Computed values

r2SCAN with semicore states run on am-InGaZnO4, O atom (bonded to 1 In, 1 Ga and 2 Zn at 1.93 to 2.24 Å), undefected host, quenched structure no. 6 (remark: such values missed their lab check; a learned potential made the glass) finished: quadrupole coupling C_Q of ¹⁷O = -0.98 MHz
LAK on r2SCAN geometries run on amorphous mixed oxide of indium, gallium and zinc in the atomic proportions 10:1:1, O atom (bonded to 4 In; 3.48 Å from the defect) at an O vacancy (charge 0; the missing O was bonded to 3 In; nearest metals In at 1.8 Å, In at 2.3 Å, In at 2.3 Å, In at 3.1 Å and In at 3.6 Å) (remark: such values missed their lab check; a learned potential made the glass; it may ionize in a larger cell) finished: quadrupole coupling C_Q of ¹⁷O = 1.71 MHz